First-principles data

Compound	Symmetry	Method	Remark	Energy of mixing from NbRh and NbCu in the P2/m structure [meV/atom]
Nb2CuRh	C2/m	optB88-vdW	doubtful: it includes the strain energy of another functional's geometry	-23.19